Calculated properties

the reaction Co(acac)3* + O* → Co(acac)2* + CH3C(O)2CHC(CH3)O* on Co(0001) (acac: acetylacetonate) was studied in r2SCAN+rVV10//rev-vdW-DF2 (remark: the same calculation in rev-vdW-DF2 missed its lab check; its magnetic state may differ from rev-vdW-DF2's; the barrier may be far too high, as the path may not begin at the reactant's lowest pose; DFT didn't follow the whole path), where its E_act vs. separately adsorbed reactants equals 1.87 eV. the reaction Cu(hfac)(cod)* + H* → Cu(cod)* + Hhfac* on Al/Cu-terminated θ-CuAl2(101) (Hhfac: hexafluoroacetylacetone (enol), cod: 1,5-cyclooctadiene, hfac: hexafluoroacetylacetonate) was studied in RPBE//rev-vdW-DF2 (remark: the saddle is only one stage's, and another may be higher; a lower path, on which other bonds change too, may exist; a much lower path may exist; DFT didn't follow the whole path), where its E_act vs. separately adsorbed reactants equals 2.70 eV. Within RPBE//rev-vdW-DF2, the conversion of adsorbed Rh(CH₂CHCH₂)₃ and adsorbed hydrogen into adsorbed Rh(CH₂CHCH₂)₂ and adsorbed CH₃CHCH₂ on Rh(100) (remark: a bond is so stretched that an adsorbate may be little more than its pieces; the saddle is only one stage's, and another may be higher; the barrier may be far too high, as the path may not begin at the reactant's lowest pose; the path may not begin at the reactant's pose; DFT didn't follow the whole path; the saddle is mainly another motion than the bond's breaking) is found to have an E_act vs. separately adsorbed reactants of 1.08 eV. the reaction Ti(CH3)2Cp2* + H* → Ti(CH3)2(Cp)* + CpH* on Si-terminated TiSi(210) (axes b < c < a) was studied in rev-vdW-DF2 (remark: this method missed its lab check; the path may rise further; only an estimate, as no saddle converged), where its E_act vs. separately adsorbed reactants equals 1.40 eV. Ir(cycloocta-1,5-diene)(C5H5)_ads + O_ads → Ir(cyclo[CCH₂CH₂CHCHCH₂CH₂CH])(C5H5)_ads + OH_ads on the (100) facet of iridium (cod: 1,5-cyclooctadiene) was studied in RPBE//rev-vdW-DF2 (remark: a lower path, on which other bonds change too, may exist; a much lower path may exist), where its E_act vs. separately adsorbed reactants equals 1.99 eV. the reaction Ti(N(CH3)2)4* + H* → Ti(N(CH3)2)3* + HN(CH3)2* on Si/Ti-terminated C54-TiSi2(131) (axes a < b < c) was studied in rev-vdW-DF2 (remark: this method missed its lab check; only an estimate, as no saddle converged), where its E_act vs. separately adsorbed reactants equals 0.84 eV. the reaction Mo(N(CH3)2)4* + H* → Mo(N(CH3)2)3* + HN(CH3)2* on Mo/Si-terminated tetragonal MoSi2(110) was studied in r2SCAN+rVV10//rev-vdW-DF2 (remark: the same calculation in rev-vdW-DF2 missed its lab check; the saddle is only one stage's, and another may be higher; DFT didn't follow the whole path), where its E_act vs. separately adsorbed reactants equals 1.28 eV. Within optB88-vdW//rev-vdW-DF2, the reaction NiCl2* + Al* → AlCl* + NiCl* on Al-terminated Ni2Al3(10-11) (remark: the same calculation in rev-vdW-DF2 missed its lab check; the saddle is only one stage's, and another may be higher; DFT didn't follow the whole path) is found to have an E_act vs. separately adsorbed reactants of 0.77 eV. the reaction IrCl(CO)3* + Al* → Ir(CO)3* + AlCl* on Al/Ir-terminated IrAl(110) precovered with 3.9 Al per nm² (1.02 nm² cell) was studied in rev-vdW-DF2 (remark: this method missed its lab check on clean surfaces' barriers; an adsorbed state may be short-lived; it may split as it lands; only an estimate, as no saddle converged; the top lies below the separated reactants or products), where its E_act vs. separately adsorbed reactants equals -0.13 eV. Within r2SCAN+rVV10//rev-vdW-DF2, the reaction Mo(CH2CHCH2)Cp(CO)2* + O* → Mo(CH2CHCH2)Cp(CO)* + CO2* on Mo(110) precovered with 4.6 O per nm² (in-plane cell area 1.75 nm²) (remark: the same calculation in rev-vdW-DF2 missed its lab check on clean surfaces' barriers; the barrier may be too high, as the path starts above the reactants' lowest state) is found to have an E_act vs. separately adsorbed reactants of 2.73 eV. Within RPBE//rev-vdW-DF2, the reaction HfCpNCl2* + H* → HfCpNCl* + HCl* on Hf/N-terminated HfN(100) (remark: freeing the products takes more than this barrier; only an estimate, as no saddle converged; a reactant or product has no intact minimum) is found to have an E_act vs. separately adsorbed reactants of 1.88 eV. Al(N(CH₃)₂)2* + CuI* → Al(N(CH₃)₂)2I* + Cu* on Al/Cu-terminated η2-CuAl(001), axes b < c < a was studied in optB88-vdW//rev-vdW-DF2 (remark: the same calculation in rev-vdW-DF2 missed its lab check), where its E_act vs. separately adsorbed reactants equals 0.77 eV. Within rev-vdW-DF2, the reaction Al(C2H5)3I* + ZrI3* → Al(C2H5)2I* + Zr(C2H5)I3* on Al-terminated D023-ZrAl3(110) (remark: this method missed its lab check; a reactant or product has no intact minimum) is found to have an E_act vs. separately adsorbed reactants of 0.53 eV. Within RPBE//rev-vdW-DF2, the reaction Cu(hfac)(cod)* + O* → Cu(hfac)* + cyclo[CH(O)CH2CH2CHCHCH2CH2CH]* on Cu(111) (cod: 1,5-cyclooctadiene, hfac: hexafluoroacetylacetonate) (remark: the saddle is only one stage's, and another may be higher; the barrier may be far too high, as the path may not begin at the reactant's lowest pose; DFT didn't follow the whole path) is found to have an E_act vs. separately adsorbed reactants of 2.52 eV. Within r2SCAN+rVV10//rev-vdW-DF2, the reaction Zr(CH3O)* + H* → Zr* + CH3OH* on Si-terminated ZrSi2(021) (axes c < a < b) (remark: the same calculation in rev-vdW-DF2 missed its lab check; the path's real top is probably higher; only an estimate, as no saddle converged) is found to have an E_act vs. separately adsorbed reactants of 2.43 eV. the reaction Ru(C2H5)Cp(CO)2* + O* → Ru(C2H5)Cp(CO)* + CO2* on Ru(10-11) was studied in optB88-vdW//rev-vdW-DF2 (remark: the same calculation in rev-vdW-DF2 missed its lab check; the saddle is only one stage's, and another may be higher; the barrier may be far too high, as the path may not begin at the reactant's lowest pose; DFT didn't follow the whole path), where its E_act vs. separately adsorbed reactants equals 1.51 eV. Within optB88-vdW//rev-vdW-DF2, the reaction RuCl4* + AlCl3* → AlCl4* + RuCl3* on Al/Ru-terminated RuAl(110) (remark: the same calculation in rev-vdW-DF2 missed its lab check; close to its periodic image, so may depend on the cell's size; only an estimate, as no saddle converged; further bonds break past the saddle; the top lies below the separated reactants or products) is found to have an E_act vs. separately adsorbed reactants of 0.81 eV. Within optB88-vdW//rev-vdW-DF2, the TiCl₄* + Al* → TiCl₃* + AlCl* step on Al-terminated Al₃Ti(110) bearing an Al precoverage of 17.1 atoms per nm² (in-plane cell area 1.4 nm²) (remark: the same calculation in rev-vdW-DF2 missed its lab check on clean surfaces' barriers; includes a transfer of charge that depends on the cell, and is probably overstated; the surface itself rearranges; the layer rearranges into a higher form than its reference, and a lower one may exist; the path may rise further; only an estimate, as no saddle converged) is found to have an E_act vs. separately adsorbed reactants of 0.37 eV. the reaction Ti(NH2)Cp2* + H* → Ti(NH2)(Cp)* + CpH* on N/Ti-terminated TiN(100) was studied in optB88-vdW//rev-vdW-DF2 (remark: the same calculation in rev-vdW-DF2 missed its lab check; the saddle is only one stage's, and another may be higher; the barrier may be far too high, as the path may not begin at the reactant's lowest pose; DFT didn't follow the whole path), where its E_act vs. separately adsorbed reactants equals 1.14 eV. Ni(C₂H₅)Cl* + H* → NiCl* + C₂H₆* on Al-terminated NiAl(100) was studied in RPBE//rev-vdW-DF2, where its E_act vs. separately adsorbed reactants equals 0.88 eV. the reaction NiCp(NO)* + H* → Ni(NO)* + CpH* on Ni/Si-terminated NiSi(010) (axes b < a < c) was studied in RPBE//rev-vdW-DF2 (remark: the path may rise further; only an estimate, as no saddle converged), where its E_act vs. separately adsorbed reactants equals 1.33 eV. Within RPBE//rev-vdW-DF2, the reaction SiH4* + F* → SiH3* + HF* on Si-terminated PtSi(011) (axes b < a < c) precovered with 5.1 F per nm² (1.58 nm² cell) (remark: it may split as it lands; the surface itself rearranges; the barrier may be too high, as the path starts above the reactants' lowest state) is found to have an E_act vs. separately adsorbed reactants of 2.15 eV. the MoO₂Br₂* + Si* → MoO₂Br* + SiBr* step on Si-terminated Mo₃Si(110) bearing a Si precoverage of 17.7 atoms per nm² (in-plane cell area 1.35 nm²) was studied in r2SCAN+rVV10//rev-vdW-DF2 (remark: the same calculation in rev-vdW-DF2 missed its lab check on clean surfaces' barriers; the surface itself rearranges; an adsorbed state may be short-lived; the layer rearranges into a higher form than its reference, and a lower one may exist; the search may have missed a lower arrangement of the layer; a lower path, on which other bonds change too, may exist; a lower minimum lies just before the saddle), where its E_act vs. separately adsorbed reactants equals 0.35 eV.